Simulation summary

crystal  symmetry  case  method  result
rhombohedral B7P2As3Sb2  R3m  C at the B position (next to 1 As and 3 P), substituted fraction x = 1/28  DFT-r2SCAN  lattice constant a 3.433 Å; lattice constant c 58.76 Å; mean distance from the doped site to its 4 nearest neighbours 2.076 Å; change in volume per atom -0.350 %
monoclinic Zr2Ta3Ge4  P2_1/c  -  DFT-r2SCAN  lattice constant a 6.977 Å; lattice constant b 6.965 Å; lattice constant c 6.853 Å
tetragonal Fe6GaGe  P4/mmm  Si at the Ge position, substituted fraction x = 1/4  DFT-r2SCAN  lattice constant a 3.640 Å; lattice constant c 7.275 Å; mean distance from the doped site to its 12 nearest neighbours 2.551 Å; change in volume per atom -0.675 %
wolframite-type ScNbO4  -  Ta at the Nb position, substituted fraction x = 1/4  DFT-r2SCAN  lattice constant a 4.817 Å; lattice constant b 5.689 Å; lattice constant c 5.098 Å; mean distance from the doped site to its 6 nearest neighbours 2.002 Å; change in volume per atom 0.023 %